DFT results

Q: What does r2SCAN+rVV10 give for HF-adsorbed fluorinated m-HfO2(-111) (rearranged, with surface F, 1.5 HF/nm²) (surface unit cell of 1.31 nm²) (remark: a rebuilt layer, which a real surface needn't reach; from a provisional projection)?
A: The ⟨ICOHP⟩ of H–O bonds, added H bound to 1 O is -8.99 eV and the avg. H-O bond order from ICOBI, added H on 1 O is 0.73.